Calculated properties

Q: What does r2SCAN give for In5GaN5As [P3m1]?
A: The V/N is 17 Å^3/atom.

Task: estimate the mBEEF result for Hf2TaNbGe2 [Immm].
Answer: V/N 18 Å^3/atom

Q: What does MACE-MPA-0 (machine-learned potential) give for NaIBr2 [P63/mmc]?
A: The V/N is 41 Å^3/atom.

Q: What does HISS+SOC give for SrLiBi [P-6m2, hexagonal]?
A: The V/N is 30 Å^3/atom.